DFT results

Formula, Functional, Result
cubic CaTe(100)/hexagonal BeO(11-20) heterojunction, r2SCAN+rVV10 with HSE06 band edges, valence-band edge of CaTe above that of BeO 4.16 eV; conduction-band edge of CaTe above that of BeO -3.41 eV
tetragonal TaBO4(110)/rhombohedral Al2O3(01-12) heterojunction, r2SCAN+rVV10 with HSE06 band edges, valence-band edge of TaBO4 above that of Al2O3 0.246 eV; conduction-band edge of TaBO4 above that of Al2O3 -2.66 eV